1. double perovskite Sr₂TbRuO₆: a study of an altermagnet's splitting in HSE06 (with r²SCAN's k-mesh correction) (remark: from a coarse k-mesh) mean AM spin splitting at the HSE06 level 0.019 eV
2. β-MnO2 (P42/mnm): a study of an altermagnet's splitting in HSE06 (with r²SCAN+U+rVV10's k-mesh correction) (remark: from a coarse k-mesh) mean AM spin splitting at the HSE06 level 0.101 eV
3. KFe₂TcS₄ (Cm, no. 8): a test of r²SCAN+rVV10's magnetic order (no splitting calculated) mean AM spin splitting at the HSE06 level 0.000 eV
4. cesium silver iron chloride double perovskite: a test of r²SCAN+U+rVV10's magnetic order (no splitting calculated) mean AM spin splitting at the HSE06 level 0.000 eV
5. lanthanum cobaltite (Pnma, no. 62): a test of r²SCAN's magnetic order (no splitting calculated) mean AM spin splitting at the HSE06 level 0.000 eV
6. CrSbO₃ (Pnma, no. 62): a study of an altermagnet's splitting in HSE06 (with r²SCAN's k-mesh correction) (remark: from a coarse k-mesh) mean AM spin splitting at the HSE06 level 0.043 eV
7. NiBrCl (Pmn2₁, no. 31): a study of an altermagnet's splitting in HSE06 (with r²SCAN's k-mesh correction) (remark: from a coarse k-mesh) mean AM spin splitting at the HSE06 level 0.054 eV
8. NaMn2SbTe (I41md): a study of an altermagnet's splitting in HSE06 (with r²SCAN+rVV10's k-mesh correction) (remark: from a coarse k-mesh) mean AM spin splitting at the HSE06 level 0.229 eV
9. bismuth chromite (R3c, no. 161): a study of an altermagnet's splitting in HSE06 (with r²SCAN's k-mesh correction) (remark: from a coarse k-mesh) mean AM spin splitting at the HSE06 level 0.036 eV
10. CuNi(OH)₂F₂ (Fdd2, no. 43): a study of an altermagnet's splitting in HSE06 (with r²SCAN's k-mesh correction) (remark: from a coarse k-mesh) mean AM spin splitting at the HSE06 level 0.060 eV
11. Li₃NiO₃ (P4₂/mnm, no. 136): a study of an altermagnet's splitting in HSE06 (with r²SCAN's k-mesh correction) (remark: from a coarse k-mesh) mean AM spin splitting at the HSE06 level 0.012 eV
12. trirutile LiNiFeF₆ (P4₂nm, no. 102): a test of r²SCAN+U's magnetic order (no splitting calculated) mean AM spin splitting at the HSE06 level 0.000 eV
13. BaCu3O4 (Cmmm): a test of r²SCAN's magnetic order (no splitting calculated) mean AM spin splitting at the HSE06 level 0.000 eV
14. BaCuF₄ (Cmc2₁, no. 36): a test of r²SCAN's magnetic order (no splitting calculated) mean AM spin splitting at the HSE06 level 0.000 eV
15. K₂Co₃V₂O₈(OH)₂ (C2/m, no. 12): a test of r²SCAN+U's magnetic order (no splitting calculated) mean AM spin splitting at the HSE06 level 0.000 eV
16. LiCrSe2 (P63mc): a test of r²SCAN's magnetic order (no splitting calculated) mean AM spin splitting at the HSE06 level 0.000 eV
17. CuNi2O3 (C2): a study of an altermagnet's splitting in HSE06 (with r²SCAN+U's k-mesh correction) (remark: from a coarse k-mesh) mean AM spin splitting at the HSE06 level 0.049 eV
18. Ni₂(PO₄)F (P1̄, no. 2): a test of r²SCAN+U's magnetic order (no splitting calculated) mean AM spin splitting at the HSE06 level 0.000 eV
19. Mg₄Mn₂TiO₈ (I4/mmm, no. 139): a study of an altermagnet's splitting in HSE06 (with r²SCAN's k-mesh correction) (remark: from a coarse k-mesh) mean AM spin splitting at the HSE06 level 0.076 eV
20. Tl2MnGeTe4 (I-42m): a test of r²SCAN+rVV10's magnetic order (no splitting calculated) mean AM spin splitting at the HSE06 level 0.000 eV
21. perovskite potassium copper fluoride (I4/mcm, no. 140): a test of r²SCAN's magnetic order (no splitting calculated) mean AM spin splitting at the HSE06 level 0.000 eV
22. KZnMnF₆ (Fddd, no. 70): a test of r²SCAN's magnetic order (no splitting calculated) mean AM spin splitting at the HSE06 level 0.000 eV
23. NaLiMn₂Cl₆ (Pmn2₁, no. 31): a study of an altermagnet's splitting in HSE06 (with r²SCAN's k-mesh correction) (remark: from a coarse k-mesh) mean AM spin splitting at the HSE06 level 0.007 eV
24. Co2Ge3Se8 (I-4): a study of an altermagnet's splitting in HSE06 (with r²SCAN's k-mesh correction) mean AM spin splitting at the HSE06 level 0.079 eV